First-principles data

r2SCAN gives a Ga atom (bonded to 4 O; to 5 O without the defect; 3.01 Å from the defect) at interstitial H (charge -1; as H on metal; nearest metals Ga at 1.9 Å, In at 1.9 Å, Ga at 3.0 Å, Ga at 3.2 Å and Ga at 3.3 Å) in a-In–Ga–Zn–O with cation ratio In:Ga:Zn = 2:3:1 (remark: not checked against measurements; a learned potential made the glass; usually not the lowest form at this charge; without the cell's charged background, about 0.2 eV higher per unit of positive charge; with the core hole its sign may differ) a Ga 1s XPS binding energy shift (initial-state approximation) referenced to the mean of all Ga sites in the defect-free film of 0.26 eV and an initial-state Ga 1s core-level binding energy shift relative to the same atom in the defect-free structure of -0.03 eV. r2SCAN predicts that a Ga atom (bonded to 4 O; 3.01 Å from the defect) at an O vacancy holding two H (charge 0; as two H on metals; the missing O was bonded to 3 Ga; nearest metals Ga at 1.7 Å, Ga at 1.9 Å, Ga at 2.1 Å, Zn at 2.9 Å and Ga at 3.0 Å) in non-crystalline Ga-Zn oxide of metal composition Ga:Zn = 5:1 (remark: not checked against measurements; a learned potential made the glass; with the core hole its sign may differ) has a Ga 1s XPS binding energy shift (initial-state approximation) referenced to the mean of all Ga sites in the defect-free film of 0.16 eV and an initial-state Ga 1s core-level binding energy shift relative to the same atom in the defect-free structure of 0.00 eV. r2SCAN predicts that a Ga atom (bonded to 4 O; 3.59 Å from the defect) at an O vacancy holding two H (charge 0; as two H on metals; the missing O was bonded to 2 In and 1 Ga; nearest metals Ga at 1.9 Å, Ga at 2.7 Å, In at 2.9 Å, Ga at 3.2 Å and In at 3.3 Å) in non-crystalline In-Ga oxide of metal composition In:Ga = 1:2 (remark: not checked against measurements; a learned potential made the glass; with the core hole its sign may differ) has a Ga 1s XPS binding energy shift (initial-state approximation) referenced to the mean of all Ga sites in the defect-free film of -0.21 eV and an initial-state Ga 1s core-level binding energy shift relative to the same atom in the defect-free structure of -0.01 eV. r2SCAN predicts that a Ga atom (bonded to 4 O; 3.52 Å from the defect) at an O vacancy holding two H (charge +2; as one H on metal and a hydroxyl; the missing O was bonded to 3 Ga; nearest metals Ga at 1.9 Å, Ga at 1.9 Å, Ga at 3.1 Å, Ga at 3.8 Å and Ga at 3.9 Å) in non-crystalline In-Ga oxide of metal composition In:Ga = 1:5 (remark: not checked against measurements; a learned potential made the glass; without the cell's charged background, about 0.2 eV higher per unit of positive charge; with the core hole its sign may differ) has a Ga 1s XPS binding energy shift (initial-state approximation) referenced to the mean of all Ga sites in the defect-free film of 0.60 eV and an initial-state Ga 1s core-level binding energy shift relative to the same atom in the defect-free structure of 0.70 eV. r2SCAN gives a Ga atom (with a share of the trapped electrons; neighbours O at 1.90, 1.92 and 1.92 Å; nearest metal Ga at 2.60 Å; 2.77 Å from the defect) at an O vacancy holding one H (charge -1; as H on metal; the missing O was bonded to 1 In and 2 Ga; nearest metals Ga at 1.8 Å, Ga at 2.0 Å, In at 2.4 Å, Ga at 2.8 Å and In at 3.1 Å) in non-crystalline In-Ga oxide of metal composition In:Ga = 2:1 (remark: not checked against measurements; a learned potential made the glass; it may ionize in a larger cell; metals trap two of the electrons, and in HSE06 such forms are almost never as stable as charge +1; without the cell's charged background, about 0.2 eV higher per unit of positive charge; with the core hole its sign may differ) a Ga 1s XPS binding energy shift (initial-state approximation) referenced to the mean of all Ga sites in the defect-free film of -0.01 eV and an initial-state Ga 1s core-level binding energy shift relative to the same atom in the defect-free structure of -0.04 eV. r2SCAN predicts that a Ga atom (with a share of the trapped electrons; neighbours O at 1.86, 1.95 and 2.01 Å; nearest metal Zn at 2.42 Å; 1.7 Å from the defect) at an O vacancy with one H 2.3 Å away (charge -1; as H on metal; the missing O was bonded to 2 Ga and 1 Zn; the metals nearest to the vacant site are Zn at 1.2 Å, Ga at 1.7 Å, Ga at 2.5 Å, Ga at 3.0 Å and Ga at 3.1 Å) in non-crystalline Ga-Zn oxide of metal composition Ga:Zn = 2:1 (remark: not checked against measurements; a learned potential made the glass; metals trap two of the electrons; without the cell's charged background, about 0.2 eV higher per unit of positive charge; with the core hole its sign may differ) has a Ga 1s XPS binding energy shift (initial-state approximation) referenced to the mean of all Ga sites in the defect-free film of -0.21 eV and an initial-state Ga 1s core-level binding energy shift relative to the same atom in the defect-free structure of -0.23 eV. r2SCAN gives a Ga atom (bonded to 5 O; 3.61 Å from the defect) at an O vacancy (charge 0; the missing O was bonded to 3 In; nearest metals In at 1.7 Å, In at 2.1 Å, In at 2.5 Å, In at 3.1 Å and In at 3.1 Å) in a-In–Ga–Zn–O with cation ratio In:Ga:Zn = 4:1:1 (remark: not checked against measurements; a learned potential made the glass; it may ionize in a larger cell; with the core hole its sign may differ) a Ga 1s XPS binding energy shift (initial-state approximation) referenced to the mean of all Ga sites in the defect-free film of -0.15 eV and an initial-state Ga 1s core-level binding energy shift relative to the same atom in the defect-free structure of 0.12 eV. r2SCAN gives a Ga atom (bonded to 4 O; 3.46 Å from the defect) at an O vacancy (charge +2; the missing O was bonded to 2 Ga and 2 Zn; nearest metals Ga at 1.8 Å, Ga at 2.0 Å, Zn at 2.1 Å, Zn at 2.6 Å and Zn at 3.4 Å) in amorphous Ga-Zn oxide (Ga:Zn = 1:1) (remark: not checked against measurements; a learned potential made the glass; without the cell's charged background, about 0.2 eV higher per unit of positive charge; with the core hole its sign may differ) a Ga 1s XPS binding energy shift (initial-state approximation) referenced to the mean of all Ga sites in the defect-free film of 0.23 eV and an initial-state Ga 1s core-level binding energy shift relative to the same atom in the defect-free structure of 0.21 eV. r2SCAN gives a Ga atom (bonded to 5 O; 2.48 Å from the defect) at interstitial H (charge -1; as a hydroxyl; nearest metals Zn at 2.4 Å, Ga at 2.5 Å, In at 2.6 Å, Zn at 2.7 Å and Zn at 2.7 Å) in a-In–Ga–Zn–O with cation ratio In:Ga:Zn = 1:4:1 (remark: not checked against measurements; a learned potential made the glass; it may ionize in a larger cell; metals trap two of the electrons, and in HSE06 such forms are almost never as stable as charge +1; without the cell's charged background, about 0.2 eV higher per unit of positive charge; with the core hole its sign may differ) a Ga 1s XPS binding energy shift (initial-state approximation) referenced to the mean of all Ga sites in the defect-free film of -0.27 eV and an initial-state Ga 1s core-level binding energy shift relative to the same atom in the defect-free structure of -0.21 eV. r2SCAN predicts that a Ga atom (with a share of the trapped electrons; neighbours O at 1.92, 1.92 and 1.98 Å; nearest metal Zn at 2.62 Å; 3.78 Å from the defect) at an O vacancy holding one H (charge -1; as H on metal; the missing O was bonded to 4 Zn; nearest metals Zn at 1.7 Å, Zn at 2.0 Å, Zn at 2.3 Å, Zn at 2.7 Å and Zn at 3.3 Å) in non-crystalline Ga-Zn oxide of metal composition Ga:Zn = 1:2 (remark: not checked against measurements; a learned potential made the glass; it may ionize in a larger cell; metals trap two of the electrons, and in HSE06 such forms are almost never as stable as charge +1; includes a lasting rearrangement of the glass; without the cell's charged background, about 0.2 eV higher per unit of positive charge; with the core hole its sign may differ) has a Ga 1s XPS binding energy shift (initial-state approximation) referenced to the mean of all Ga sites in the defect-free film of -0.46 eV and an initial-state Ga 1s core-level binding energy shift relative to the same atom in the defect-free structure of -0.67 eV. r2SCAN gives a Ga atom (bonded to 4 O; 3.70 Å from the defect) at interstitial H (charge -1; as a hydroxyl; nearest metals Ga at 2.4 Å, In at 2.5 Å, In at 2.6 Å, Ga at 3.1 Å and In at 3.2 Å) in non-crystalline In-Ga oxide of metal composition In:Ga = 1:1 (remark: not checked against measurements; a learned potential made the glass; metals trap two of the electrons, and in HSE06 such forms are almost never as stable as charge +1; includes a lasting rearrangement of the glass; without the cell's charged background, about 0.2 eV higher per unit of positive charge; with the core hole its sign may differ) a Ga 1s XPS binding energy shift (initial-state approximation) referenced to the mean of all Ga sites in the defect-free film of -0.16 eV and an initial-state Ga 1s core-level binding energy shift relative to the same atom in the defect-free structure of -0.09 eV. r2SCAN gives a Ga atom (bonded to 5 O; 3.48 Å from the defect) at interstitial H (charge -1; as a hydroxyl; nearest metals Ga at 2.3 Å, Ga at 2.5 Å, Ga at 2.7 Å, Ga at 2.8 Å and Ga at 3.0 Å) in amorphous Ga2O3 (remark: not checked against measurements; a learned potential made the glass; metals trap two of the electrons; includes a lasting rearrangement of the glass; without the cell's charged background, about 0.2 eV higher per unit of positive charge; with the core hole its sign may differ) a Ga 1s XPS binding energy shift (initial-state approximation) referenced to the mean of all Ga sites in the defect-free film of -0.32 eV and an initial-state Ga 1s core-level binding energy shift relative to the same atom in the defect-free structure of 0.16 eV. r2SCAN gives a Ga atom (bonded to 6 O; to 5 O without the defect; 2.56 Å from the defect) at interstitial H (charge +1; as a hydroxyl; nearest metals Zn at 2.3 Å, Ga at 2.5 Å, Ga at 2.6 Å, In at 2.6 Å and In at 2.9 Å) in amorphous In-Ga-Zn oxide (In:Ga:Zn = 2:1:3) (remark: not checked against measurements; a learned potential made the glass; without the cell's charged background, about 0.2 eV higher per unit of positive charge; with the core hole its sign may differ) a Ga 1s XPS binding energy shift (initial-state approximation) referenced to the mean of all Ga sites in the defect-free film of 0.07 eV and an initial-state Ga 1s core-level binding energy shift relative to the same atom in the defect-free structure of 0.27 eV. r2SCAN predicts that a Ga atom (bonded to 4 O; 2.76 Å from the defect) at interstitial H (charge +1; as a hydroxyl; nearest metals Zn at 2.4 Å, Zn at 2.4 Å, Zn at 2.6 Å, Ga at 2.8 Å and Zn at 2.8 Å) in amorphous In-Ga-Zn oxide (In:Ga:Zn = 1:3:6) (remark: not checked against measurements; a learned potential made the glass; includes a lasting rearrangement of the glass; without the cell's charged background, about 0.2 eV higher per unit of positive charge; with the core hole its sign may differ) has a Ga 1s XPS binding energy shift (initial-state approximation) referenced to the mean of all Ga sites in the defect-free film of -0.39 eV and an initial-state Ga 1s core-level binding energy shift relative to the same atom in the defect-free structure of 0.08 eV.